First-principles data

## amorphous oxide with a metal composition of In:Ga:Zn = 3:1:1, O atom (bonded to 3 In and 1 Zn; 3.75 Å from the defect) at interstitial H (charge -1; as H on metal; nearest metals Zn at 1.9 Å, In at 1.9 Å, In at 2.1 Å, In at 3.1 Å and In at 3.2 Å)
HSE06 on r2SCAN geometries results
remark: such values missed their lab check; a learned potential made the glass; usually not the lowest form at this charge; includes a lasting rearrangement of the glass
quadrupole coupling C_Q of ¹⁷O: 2.65 MHz

## ferroelectric orthorhombic HfO2, Sr replacing Hf paired with N replacing O, charge 0, spin 1/2, on the O site with 3 Hf at a mean 2.10 Å, about C1 symmetry, nucleus: N with 1 O at 1.38 Å, 2 Hf at 2.16 to 2.17 Å and 1 Sr at 2.71 Å, part of the defect and with the most spin
DFT-HSE06 results
remark: the electron may be partly the host's own
isotropic ¹⁴N hyperfine coupling a: 28.5 MHz
axial ¹⁴N hyperfine coupling b (A∥ = a + 2b): 39.5 MHz
quadrupole coupling eQVzz/h of ¹⁴N: -6.72 MHz
field-gradient asymmetry η: 0.60
net spin on the atom (in its Voronoi cell): 0.749 electrons
net s spin on the atom (in its PAW sphere): 0.020 electrons

## Al(CH3)2Cl + BCl3 → Al(CH3)Cl2 + BCl2CH3 (gas-phase ligand exchange)
ωB97X-D3(BJ) results
Al-Cl distance (new bond in the first product): 2.09 Å
Al-Cl Mayer bond order (new bond in the first product): 1.21
Hirshfeld charge on the Al in the first product: 0.56 e
B-C distance (new bond in the second product): 1.56 Å
B-C Mayer bond order (new bond in the second product): 1.21
Hirshfeld charge on the B in the second product: 0.18 e

## reaction H2O* + O* → 2 OH* on Ru/Si-terminated CsCl-type RuSi(110) precovered with 14.4 Si per nm², A = 0.97 nm²
RPBE//rev-vdW-DF2 results
remark: not checked against measurements; the surface itself rearranges; an adsorbed state may be short-lived
reaction energy (each species adsorbed separately): -0.56 eV

## Cu(cyclo[CCHCHCHCH]) adsorbed on Cu(111)
rev-vdW-DF2 results
remark: this method missed its lab check; an adsorbate's ring lies on the surface, and has nearly left its metal
formation energy (against Cu(s), CH4(g) and H2(g)): 6.76 eV

## the reaction SiH3Cl* → SiH2Cl* + H* on Si-terminated MnP-type RhSi(011) (axes b < a < c) precovered with 4.4 CH2CHCH2 per nm², 1.58 nm² cell
harmonic transition-state theory on RPBE//rev-vdW-DF2 results
remark: the layer rearranges into a higher form than its reference, and a lower one may exist; DFT didn't follow the whole path
log10 of the backward rate constant in s⁻¹ (300 °C, per site at unit coverages): 1.3
log10 of the reaction probability per collision from the gas (300 °C, if the layer doesn't block it): -17.1

## wurtzite Al0.67Sc0.33N(0001) capacitor with short-circuited Pt(111) electrodes, 8 cation planes thick, ordered alloy with zigzag chains of the rarer cation, fcc Pt strained to fit the film, abrupt single-domain model, polarized from bottom to top, with one N vacancy in the layer of cation plane 4 from the bottom, one per 55 Å², neutral cell
LDA on r2SCAN+rVV10 geometries results
remark: not checked against measurements
vacancy formation energy (relative to N2 at 0 K, uncorrected): 4.09 eV

## AlF3, fluorine recoil atom, α-AlF3 structure, struck atom bonded to 2 Al, 176-atom cell, T = 0 K, recoil about 3° off [11-20] and 39° off the nearest bond vector, passing 0.2 Å from the F atom 4.8 Å ahead
r2SCAN molecular dynamics results
greatest kinetic energy of any other atom (after a recoil of 11.9 eV): 2.1 eV
greatest kinetic energy of any other atom (after a recoil of 14.3 eV): 2.8 eV
greatest kinetic energy of any other atom (after a recoil of 17.2 eV): 3.7 eV
greatest kinetic energy of any other atom (after a recoil of 20.6 eV): 4.8 eV
greatest kinetic energy of any other atom (after a recoil of 22.6 eV): 5.5 eV
greatest kinetic energy of any other atom (after a recoil of 24.8 eV): 6.2 eV

## amorphous Ga-Zn oxide (Ga:Zn = 1:2), Zn atom (bonded to 4 O at 1.94 to 2.14 Å), defect-free, quenched sample 4
LAK on r2SCAN geometries results
remark: such values missed their lab check; a learned potential made the glass
quadrupole coupling C_Q of ⁶⁷Zn: -17.3 MHz

## the reaction cyclo[CCCH2CH2CCHCH2CH]* + O* → cyclo[CCCH2CH2CCCH2CH]* + OH* on Ir(100)
RPBE//rev-vdW-DF2 results
activation barrier from the separately adsorbed reactants: 1.30 eV

## bare TiN(100) surface, C atom (in C9H21O3Ti; bonded to H, O and 2 C; one of 3 alike) of the adsorbed product of the step Ti(OiPr)4 → Ti(OiPr)3* + OiPr*, θ = 0.86 nm⁻²
r2SCAN on r2SCAN+rVV10 geometries results
remark: not fully relaxed in its magnetic state; the product may have lower forms
Bader charge of C (ground state): 0.57 e
range of the initial-state C 1s shifts over the like atoms (highest less lowest): 0.18 eV

## the reaction AlClF* → AlCl* + F* on Al-terminated Ni2Al3(10-11)
harmonic transition-state theory on rev-vdW-DF2 results
remark: this method missed its lab check on barriers
log10 of the forward rate constant in s⁻¹ (200 °C): 9.2
log10 of the forward rate constant in s⁻¹ (300 °C): 9.8
log10 of the forward rate constant in s⁻¹ (400 °C): 10.2
log10 of the backward rate constant in s⁻¹ (300 °C, per site at unit coverages): 6.9

## Si(OCH3)2(OH)2 + H2O → Si(OCH3)(OH)3 + CH3OH TS (protolysis, gas phase), singlet-state reaction
ωB97X-D3(BJ) results
magnitude of the imaginary frequency: 830 cm-1
total Hirshfeld charge on the first reactant's atoms: -0.02 e

## CuAu-ordered GaAlAs2 (space group P-4m2), Nb on Al's site, an ordered alloy
DFT-r2SCAN results
distance from the Nb atom to its nearest neighbour, As (charge +2): 2.49 Å
displacement of the Nb atom from the lattice site (charge +2): 0.03 Å
distance from the Nb atom to its nearest neighbour, As (charge +1): 2.53 Å
displacement of the Nb atom from the lattice site (charge +1): 0.03 Å
distance from the Nb atom to its nearest neighbour, As (charge 0): 2.55 Å
displacement of the Nb atom from the lattice site (charge 0): 0.02 Å

## wurtzite GaN (space group P6_3mc), S replacing N paired with Li replacing Ga, charge +1, spin 1, about Cs symmetry, nucleus: N with 3 Ga at 1.94 to 1.98 Å and 1 Li at 2.12 Å, with the most spin, mean of 2 alike
DFT-HSE06 results
isotropic ¹⁴N hyperfine coupling a: 13.4 MHz
axial ¹⁴N hyperfine coupling b (A∥ = a + 2b): 18.0 MHz
quadrupole coupling eQVzz/h of ¹⁴N: 4.31 MHz
field-gradient asymmetry η: 0.05
net spin on the atom (in its Voronoi cell): 0.766 electrons
net s spin on the atom (in its PAW sphere): 0.019 electrons

## N vacancy close to the Si(001)/Si3N4 interface, site in the amorphous Si3N4 film, 2.3 Å off interface 2, CN = 3 (Si)
DFT-HSE06 results
remark: one site in one model; the carrier is trapped on other atoms nearby; its rebonding leaves an atom further out short of a bond
largest Hirshfeld spin of one atom, on Si (charge state 0): 0.37 μB

## CH3OH* dissociating to CH3* + OH* on Ru(10-15) carrying 1.8 preadsorbed (EtCp) per square nanometre, A = 1.69 nm²
harmonic transition-state theory on RPBE//rev-vdW-DF2 results
remark: any barrier to entering the layer is left out; only an estimate, as no saddle converged
log10 of the reaction probability per collision from the gas (300 °C, if the layer doesn't block it): -9.4

## cyclo[CH(SiH3)CHCHCHCH] species on mixed Ni/Si-terminated NiSi(010) (indexed in the b < a < c cell)
optB88-vdW//rev-vdW-DF2 results
remark: the same calculation in rev-vdW-DF2 missed its lab check on binding energies
harmonic free energy of adsorption at 10 Pa (200 °C): -0.92 eV
harmonic free energy of adsorption at 10 Pa (300 °C): -0.59 eV
harmonic free energy of adsorption at 10 Pa (400 °C): -0.27 eV

## interstitial O near the interface of amorphous Al2O3 on amorphous InGaZn4O7, 0.7 Å into the amorphous Al2O3 from interface 1, bonded to 1 Al + 3 Zn at charge +1, bonded to 1 Al + 1 Ga + 1 Zn at charge -2
TASK results
remark: one site in one model; one charge is only metastable; the glass itself may hold the carrier; the defect moves or rebonds away from this site; not converged with the cell's size; the same calculation in HSE06 missed its lab check
transition level above valence band of amorphous InGaZn4O7 (0/-1): -0.14 eV

## fourth transition state in the aqueous cleavage of the Si-O bond of Si(OH)2F-OH by acid hydrolysis with H3O⁺, 3 further explicit waters, etchant at 1 mol/L, associative path; at this point: Si-O breaks
ωB97M-V/SMD//B3LYP-D4 results
Si-O Wiberg bond order (bond to the leaving group): 0.19
intrinsic atomic orbital charge on the central Si: 1.98 e
intrinsic atomic orbital charge on the leaving O: -0.74 e

## interstitial H near the interface of nitrided SiO2 on Si(110), 0.5 Å into the amorphous SiO2 from interface 1, bonded to 1 N at charge +1, bonded to 1 Si at charge -1, Fermi level at the VBM of Si, against H2 molecules
HISS results
remark: one site in one model; the H stays a proton, with its electrons on the stack's own atoms; not checked against measurements
formation energy (charge 0): 1.22 eV

## amorphous In-Ga oxide (In:Ga = 1:2), In atom (bonded to 5 O at 2.05 to 2.31 Å), defect-free, quenched sample 8
r2SCAN with semicore states results
remark: such values missed their lab check, which had only other elements; a learned potential made the glass; the sign means little, as η is near 1
quadrupole coupling C_Q of ¹¹⁵In: 133 MHz

## amorphous oxide with a metal composition of In:Ga:Zn = 1:4:1, O atom (bonded to 2 In, 1 Ga and 1 Zn; 3.29 Å from the defect) at interstitial H (charge -1; as a hydroxyl; nearest metals Ga at 2.4 Å, Ga at 2.5 Å, Ga at 2.6 Å, Ga at 3.0 Å and In at 3.1 Å)
DFT-r2SCAN results
remark: not checked against measurements; a learned potential made the glass; metals trap two of the electrons, and in HSE06 such forms are almost never as stable as charge +1; without the cell's charged background, about 0.2 eV higher per unit of positive charge; with the core hole its sign may differ
initial-state O 1s binding-energy shift (relative to its element's mean in the defect-free film): 0.49 eV
initial-state O 1s binding-energy shift (relative to the same atom without the defect): 0.19 eV

## hydroxylated monoclinic ZrO2(-111), with 4.5 bridging OH per nm², I atom (bonded to Si, and to Zr of the surface; accepting 2 H bonds from O) of intact adsorbed SiH2I2, coverage 0.75 per nm²
r2SCAN on r2SCAN+rVV10 geometries results
remark: at best metastable, as a reacted form is lower; a bond of the surface opens
Bader charge of I (ground state): -0.58 e
Bader charge of I (with the core hole, counting its charge): 0.07 e
adsorbate's gain of Bader electrons with the core hole (which overstates the charge transfer): 0.22

## zinc blende GaAs, As monovacancy paired with Si replacing As, spin-polarized, total moment 0 μB at charge state +2 and 1 μB at charge state +1
DFT-HSE06 results
remark: one charge is never the lowest (negative U); such barriers missed their lab check, and real ones can be far lower
classical capture barrier from the configuration-coordinate curves (hole capture at charge +1): 0.01 eV
Marcus capture barrier (hole capture at charge +1): 0.00 eV

## H* on EtCp-precovered Mo(110) (2.3 EtCp/nm²), A = 1.75 nm²
rev-vdW-DF2 results
net Bader charge on the adsorbate: -0.46 e
work function change on adsorption: 0.02 eV
highest harmonic wavenumber of the adsorbate: 1264 cm-1

## RhAl/HfO2/RhAl capacitor (polar Pca2_1 (001) film, (110) electrodes, short-circuited), 8 cation layers thick, CsCl-type RhAl strained to match the film, abrupt interfaces, single domain, polarization referenced to cubic fluorite
PBEsol with a finer k-mesh on r2SCAN+rVV10 geometries results
remark: the same calculation in r2SCAN+rVV10 missed its lab check; includes any change in the interface's bonding
change in the electron barrier on polarization switching (pointing away from the electrode minus toward it): -0.56 eV

## HBr-dosed m-WO3(001), initially clean, at an uptake of 2.8 HBr nm⁻², reaction HBr(g) → HBr(surface, split or whole), cell area 1.08 nm²
rev-vdW-DF2//r2SCAN+rVV10 results
remark: not checked against measurements
mean reaction energy (from zero up to this coverage): -0.81 eV
mean reaction energy (from 1.8 per nm² up to this coverage): -0.82 eV

## bare, unpassivated amorphous Al2O3, surface O atom (bonded to 2 Al, and to Al of the adsorbate; level with the adsorbate-free surface's top heavy atom) beside intact adsorbed AlMe3, θ = 0.90 nm⁻²
r2SCAN ΔSCF on r2SCAN+rVV10 geometries results
remark: its lab check passed, but had no case like this; one small patch, and a learned potential made the glass; at best metastable, as a reacted form is lower
core-level O 1s binding energy (from the vacuum level of the adsorbate-free surface, calibrated to one measured line): 536.75 eV
core-level O 1s binding-energy shift (relative to the substrate's own line): -0.12 eV
initial-state part of the O 1s shift (relative to the substrate's own line): -0.23 eV
final-state (screening) part of the O 1s shift (relative to the substrate's own line): 0.11 eV

## TaN (space group P-6m2), Li migration by the interstitial mechanism
DFT-r2SCAN results
remark: not checked against measurements
migration barrier (in all three dimensions): 5.60 eV
solution energy at the highest saddle (against bulk Li): 8.78 eV

## gas-phase ligand exchange Mo((CH3)3CN)2Cl2 + SiH3N(CH3)2 → Mo((CH3)3CN)2(N(CH3)2)Cl + SiH3Cl
r2SCAN-D4//ωB97X-D3(BJ) results
remark: not checked against measurements
reaction enthalpy at 298 K: 2.4 kJ/mol

## ordered Mg0.125Zn0.875Se (space group F-43m), Cl in an interstitial position, chemically ordered alloy
DFT-r2SCAN results
Bader charge of the Cl atom (defect charge +1): -0.72 e
Bader charge of the Cl atom (defect charge -1): -0.78 e